Simulation summary

the reaction CH3CH(CH3)CH3* → CH3CH(CH2)CH3* + H* on Al-terminated Ni2Al3(10-11); rev-vdW-DF2 (remark: not checked against measurements); ΔE of reaction with adsorbates at infinite separation -0.37 eV
decomposition of MoO₂Br₂* into MoOBr₂* and O* over the Mo/Si-terminated (110) facet of MoSi₂ in its tetragonal phase; rev-vdW-DF2 (remark: this method puts whole depositions too far uphill); ΔE of reaction with adsorbates at infinite separation -0.35 eV
otherwise H-covered Si(001)-2×1, reaction I* + H* → HI(g) (recombinative desorption) at neighbouring atoms of two dimers in one row (Si-I and Ge-H), 2.36 nm² cell; RPBE//r²SCAN+rVV10 (remark: not checked against measurements); reaction energy ΔE with the products at infinite separation 2.43 eV
reaction AlCpCl* → AlCl* + (Cp)* on Al/Cu-terminated η2-CuAl(001) (axes b < c < a); RPBE//rev-vdW-DF2 (remark: this method puts whole depositions too far uphill); ΔE of reaction with adsorbates at infinite separation 0.09 eV
otherwise H-covered Ge(001)-2×1, reaction AsH2* + H* → AsH* + H2(g) (elimination from an adsorbed fragment; the group's H leaves with the other site's H) at the two atoms of one dimer (Ge-AsH2 and Ge-H), 2.56 nm² cell; r²SCAN+rVV10 (remark: not checked against measurements); best-site reaction energy, products separated 0.82 eV
5-coordinate surface site on α-AlF₃(011̄2), ligand transfer F* + Si(CH3)3(NMe2) → NMe2* + SiF(CH3)3, which hands NMe2 to a top Al atom (originally bonded to 5 F), 1.92 nm² surface cell; rev-vdW-DF2//r²SCAN+rVV10 (remark: not checked against measurements; the product has a lower form); ΔE (separated reactants → separated products) 1.04 eV; product desorption energy 1.39 eV
a-GeO₂, reaction Ge-O + HBr → Ge-Br + H-O of one molecule with one Ge-O bond, for one 1.74 Å Ge–O bond selected for low product energy, attacked Ge coordinated by 4 O, leaving O by 2 Ge, Ge–O–Ge angle 136°; PBE0-D3(BJ) on r²SCAN+rVV10 geometries (remark: the same calculation in r2SCAN+rVV10 missed its lab check on reaction energies; a learned potential made the glass; the attacked bond doesn't fully break); reaction energy relative to the gas-phase molecule and the pristine glass (negative = exothermic) -1.05 eV
elementary step N₂H₄* → NH₂NH* + H* on the Ru(0001) surface precovered by 3.1 Me-amd nm⁻², 1.59 nm² cell, Me-amd: N,N'-dimethylacetamidinate; rev-vdW-DF2 (remark: not checked against measurements); ΔE of reaction with adsorbates at infinite separation -0.85 eV
surface reaction CH₃CHCH₂_ads → CH₃CHCH_ads + H_ads on single-crystal Rh(100); rev-vdW-DF2 (remark: not checked against measurements); ΔE of reaction with adsorbates at infinite separation -0.18 eV
hydroxylated α-Al2O3(0001), with 15.3 bridging OH per nm², reaction O-AlMeCl* + O → O-AlCl(CH2)* + OH (hydrogen abstraction by a radical; following O-H* + AlMe2Cl → O-AlMeCl* + CH4; the grafted Al is bonded to one O and two OH of the surface), 1.37 nm² cell; rev-vdW-DF2//r²SCAN+rVV10 (remark: not checked against measurements); reaction energy with reactants and products at infinite separation -0.31 eV; energy change on going from infinitely separated reactants to surface-bound products, before any desorb -1.20 eV; desorption energy of the gas-phase product 0.89 eV
conversion of adsorbed cyclo[CH(SiI₂)CHCHCHCH] into adsorbed Cp (cyclopentadienyl) and adsorbed SiI₂ on Si-terminated ZrSi₂(021) (axes c < a < b); r²SCAN+rVV10//rev-vdW-DF2 (remark: not checked against measurements); ΔE of reaction with adsorbates at infinite separation -0.53 eV
Ta(110) with 3.3 Cl per nm² on its terrace, etch step *TaOCl + *Cl → TaOCl2(g) (the Ta is an adatom, and takes Cl from the terrace), 1.23 nm² cell; r²SCAN+rVV10 (remark: not checked against measurements; the open-shell product is less sure); ΔE_rxn (to separated products) 5.62 eV; product desorption energy 4.95 eV; desorption energy of the gaseous product from its lowest adsorbed form found 5.03 eV
reaction Hf(N(CH3)2)2(NH3)(Cp)* → Hf(HN(CH3)2)(N(CH3)2)(NH2)(Cp)* on Hf/N-terminated HfN(100); r²SCAN+rVV10//rev-vdW-DF2 (remark: this method puts whole depositions too far uphill); ΔE of reaction with adsorbates at infinite separation -0.71 eV
reaction (Cp)* → cyclo[CCHCHCHCH]* + H* on Co/Si-terminated CoSi(100) precovered with 15.4 Si per nm², surface cell area 1.17 nm²; r²SCAN+rVV10//rev-vdW-DF2 (remark: not checked against measurements; the surface itself rearranges; the layer rearranges into a higher form than its reference, and a lower one may exist; the slab's lower magnetic state isn't used); ΔE of reaction with adsorbates at infinite separation 0.24 eV
reaction Ta((CH3)3CN)(N(CH3)2)3(NH2)* → Ta((CH3)3CN)(N(CH3)2)3* + NH2* on N-terminated ε-TaN(10-11); RPBE//rev-vdW-DF2 (remark: this method puts whole depositions too far uphill); ΔE of reaction with adsorbates at infinite separation -1.26 eV
Si(100)-(2×1), with one Cl on each dimer atom, etch step Cl(g) → Cl (on its neighbour Si), with the surface's Si-Si parted (the first reaction of Cl• near the Si-Si dimer bond of (*O)(*Si)(*SiCl)SiCl; O inserted in one of its back bonds), 1.18 nm² cell; HSE06-D3(BJ)//r²SCAN+rVV10 with a ωB97M-V cluster correction (remark: not checked against measurements; without the halogen atom's spin-orbit coupling); product energy with respect to the separated reactants -1.37 eV
the reaction SiH3Cl* → SiH2Cl* + H* on Si-terminated NiSi2(111) precovered with 5.2 CH2CHCH2 per nm², 1.15 nm² cell; rev-vdW-DF2 (remark: not checked against measurements; the surface itself rearranges; the layer has a lower arrangement that the search missed; the search may have missed a lower arrangement of the layer); ΔE of reaction with adsorbates at infinite separation -0.68 eV
β-Si3N4(0001) with 6.0 Cl and 6.0 NH per nm², etch step (*N)2SiCl2 + HCl(g) → (*N)SiCl3 + *NH (HCl breaking the Si-N back bond; once the site has reacted with 1 HCl; the site also has a dative bond to *NH2), 1.50 nm² cell; RPBE//r²SCAN+rVV10 (remark: not checked against measurements; other bonds change too); E(product) − E(separated reactants) at the best site found -1.41 eV
reaction Ru(acac)2* + H* → Ru(acac)* + Hacac* on Al/Ru-terminated RuAl(110), Hacac: acetylacetone (enol), acac: acetylacetonate; optB88-vdW//rev-vdW-DF2 (remark: this method puts whole depositions too far uphill); ΔE of reaction with adsorbates at infinite separation 0.53 eV
surface reaction CH₃OH* → CH₃O* + H* over Mo(110) in the presence of 2.3 adsorbed acac groups per nm², 1.75 nm² cell, acac: acetylacetonate; rev-vdW-DF2 (remark: not checked against measurements; the layer has a lower arrangement that the search missed); ΔE of reaction with adsorbates at infinite separation -1.31 eV
otherwise H-terminated Ge(001)-(2×1), reaction BCl3(g) → BCl2* + Cl* (dissociative adsorption; BCl2 goes to the Ge atom and Cl to the Sn atom) at neighbouring atoms of two dimers in one row (bare Ge and bare Sn), 2.56 nm² surface cell; RPBE//r²SCAN+rVV10 (remark: not checked against measurements); E_rxn (product vs. separated reactants) -0.65 eV
splitting of surface-bound CH₃CH₂OH into surface-bound CH₃CH₂O and H on the iridium (111) surface already carrying 1.9 ethylcyclopentadienyl ligands per square nanometer, surface cell area 1.61 nm²; rev-vdW-DF2 (remark: not checked against measurements); ΔE of reaction with adsorbates at infinite separation 0.17 eV
CC(O)CC(CF₃)O* dissociating to CCCC(CF₃)O* + O* on Al/Cu-terminated θ-CuAl₂(101); r²SCAN+rVV10//rev-vdW-DF2 (remark: not checked against measurements; the surface itself rearranges); ΔE of reaction with adsorbates at infinite separation -0.94 eV
surface reaction CH₃CCH_ads → CH₃CC_ads + H_ads on single-crystal W(110); r²SCAN+rVV10//rev-vdW-DF2 (remark: not checked against measurements); ΔE of reaction with adsorbates at infinite separation -0.12 eV